Simulation summary

According to r2SCAN+rVV10, BaMgI4 (1 0 5) in I41/a, No. 88 has an E_surf of 0.3 J/m2.

At the DFT (r2SCAN) level, ordered Ga0.125Al0.875N (0 2 1) in Cm, No. 8 shows an E_surf of 2.4 J/m2.

According to rev-vdW-DF2, the (12-31) surface of BiTe2 in P-3m1 (remark: perhaps lowered by a distortion) has an E_surf of 0.4 J/m2.

According to DFT (r2SCAN), the (101) surface of CaNi8Zn4 in I4/mmm (no spin) has an E_surf of 1.7 J/m2.

At the DFT (r2SCAN) level, Cs3SbO (1 1 2) in P-4m2, No. 115 (remark: perhaps lowered by a distortion) shows an E_surf of 0.2 J/m2.

At the r2SCAN+rVV10 level, Cu3ZnTi24Se48I (0 0 1) in Pm, No. 6 shows an E_surf of 0.1 J/m2.

At the DFT (r2SCAN) level, the (100) surface of rock-salt HfN in Fm-3m shows an E_surf of 1.7 J/m2.

At the r2SCAN+rVV10 level, ordered MgTe0.2Se0.6S0.2 (11-20) in R3m, No. 160 shows an E_surf of 0.8 J/m2.

At the r2SCAN+rVV10 level, BAs (01-12) in R-3m, No. 166 shows an E_surf of 1.4 J/m2.

At the DFT (r2SCAN) level, NaBeN (10-10) in P63/mmc, No. 194 shows an E_surf of 0.8 J/m2.

At the r2SCAN+U level, the (211) surface of CoTiTaO6 in P42nm (no spin) (remark: may be polar) shows an E_surf of 1.5 J/m2.

According to DFT (r2SCAN), the (102) surface of FeCoSi2 in P21 has an E_surf of 2.3 J/m2.

At the DFT (r2SCAN) level, BiGaTeO6 (10-10) in P-31c, No. 163 shows an E_surf of 0.9 J/m2.

According to DFT (r2SCAN), the (120) surface of YbGaAlSe2S2 in P4 (remark: perhaps lowered by a distortion) has an E_surf of 0.7 J/m2.

At the r2SCAN+rVV10 level, NaBiTe2 (1 0 0) in Fd-3m, No. 227 shows an E_surf of 0.3 J/m2.

At the DFT (r2SCAN) level, the (010) surface of CaLaGaO4 in Pnma shows an E_surf of 1.2 J/m2.

According to DFT (r2SCAN), Ta3Be2Si (1 0 1) in Fddd, No. 70 has an E_surf of 2.9 J/m2.

According to DFT (r2SCAN), Pt2CuB (1 0 0) in Pnma, No. 62 has an E_surf of 1.5 J/m2.

At the DFT (r2SCAN) level, the (10-12) surface of TbBeP in P63/mmc shows an E_surf of 1.3 J/m2.

At the DFT (r2SCAN) level, Cs2SnSe3 (1 1 0) in C2/m, No. 12 (remark: perhaps lowered by a distortion) shows an E_surf of 0.1 J/m2.

At the r2SCAN+rVV10 level, ordered Sn0.25Ge0.75Se2O6 (0001) in R-3, No. 148 shows an E_surf of 0.9 J/m2.

According to r2SCAN+rVV10, PbHg26Cd6Se32 (1 0 0) in P-43m, No. 215 has an E_surf of 0.3 J/m2.

At the r2SCAN+U+rVV10 level, Cu6GaO8 (2 0 -1) in Immm, No. 71 shows an E_surf of 1.0 J/m2.

According to DFT (r2SCAN), TiAl2Si (1 1 2) in I4/mmm, No. 139 has an E_surf of 1.3 J/m2.

According to DFT (r2SCAN), the (111) surface of NbNi4As2 in P42/mnm (no spin) has an E_surf of 1.5 J/m2.

At the r2SCAN+rVV10 level, Cs8(SH)4(SeH)3F (1 1 1) in Pm, No. 6 shows an E_surf of 0.3 J/m2.

At the DFT (r2SCAN) level, Nb3GaSi5 (11-21) in P3121, No. 152 shows an E_surf of 2.0 J/m2.

According to DFT (r2SCAN), Ru4ZnSi3 (1 1 3) in P4/mmm, No. 123 has an E_surf of 2.1 J/m2.

At the DFT (r2SCAN) level, Mn2Au2OS3 (20-21) in P-6m2, No. 187 shows an E_surf of 0.4 J/m2.

At the DFT (r2SCAN) level, CsPd2Rh2O8 (0 0 1) in C2/m, No. 12 shows an E_surf of 0.8 J/m2.

At the DFT (r2SCAN) level, Ag2PbMgS4 (1 0 0) in I-4, No. 82 (remark: may be polar) shows an E_surf of 0.5 J/m2.

According to r2SCAN+U, the (10-12) surface of BeNiAl4O8 in P63mc has an E_surf of 1.9 J/m2.